| compound | space group | system | theory | calculated minimum direct band gap [eV] |
|---|---|---|---|---|
| CdRh2O4 | I41/amd | on the lattice of MgRh2O4 | PBEsol | 0.907 |
| BAlN2 | P3m1 | - | HSE06 | 6.240 |